Calculations on Pu4AsP3 (Pm-3m) with GGA-PBEsol yield a bulk modulus of 88 GPa.
Calculations on Hf₅Ru₆Sn (Immm, No. 71) with PET-OMAD-S (machine-learned potential) yield a bulk modulus of 198 GPa.
Calculations on PtNi₆ (R3̄m, No. 166) with EAM (force field) yield a bulk modulus of 179 GPa.
Calculations on Hf3ZrPt4Al2Bi2 (C2) with PET-MAD-S 1.6 (machine-learned potential) yield a bulk modulus of 129 GPa.